Calculated properties

isolated Ru adatom on W(110) with 0.25 ML of Ru substituted into the surface layer | r²SCAN+rVV10 (remark: this method missed its lab check on metal adatoms; the added element's arrangement is assumed) | adsorption energy from the free atom (negative if bound) -6.553 eV
indium gallium zinc oxide in P2/m, #10, complex of an O vacancy defect and Hf at the In position, ordered cation arrangement, In site coordinated by 6 O (mean bond 2.19 Å), O site coordinated by 1 Ga + 3 In (mean bond 2.15 Å), magnetization 0 μB in the +3 charge state and 1 μB in the +2 charge state | DD-r²SCAN (remark: one charge is never the lowest (negative U); the pair isn't bound at some charges) | mass-weighted displacement ΔQ between the charge states (+3/+2) 4.20 amu^½ Å | largest displacement of an atom between the charge states (+3/+2) 0.21 Å
hydroxylated monoclinic HfO2(-111), with 2.3 terminal OH and 2.3 bridging OH per nm², O atom (bonded to C, and to Hf of the surface; one of 2 alike) of intact adsorbed CO2, coverage 0.76 per nm² | HSE06 ΔSCF on r²SCAN+rVV10 geometries (remark: not checked against measurements; at best metastable, as a reacted form is lower) | core-level O 1s binding-energy shift (relative to O bonded to C in gaseous CO2) -4.42 eV
α-quartz silicon(IV) oxide in P3₂21, #154, Cu interstitial, charge 0, spin 1/2, about C2 symmetry, nucleus: O with 2 Si at 1.62 Å, 4.57 Å from the atom with the most spin, mean of 2 alike | DFT-HSE06 (remark: this charge is never the stable one) | principal ¹⁷O hyperfine value (smallest in size) -3.68 MHz | principal ¹⁷O hyperfine value (middle in size) -3.77 MHz | principal ¹⁷O hyperfine value (largest in size) -7.24 MHz | core-polarization part of the isotropic ¹⁷O hyperfine coupling 0.77 MHz